Compound  System  Method  Remark  0 K formation energy E_f relative to bulk rutile (P42/mnm) and H2O(g) [meV per cation]
isolated slab of 6 cation layers cleaved from bulk rutile GeO2 (P42/mnm) along the (100) plane  2×2 surface unit cell, area 51 Å², H2O adsorbed on both sides, 5 on each  r2SCAN on r2SCAN+rVV10 geometries  not checked against measurements  -99.0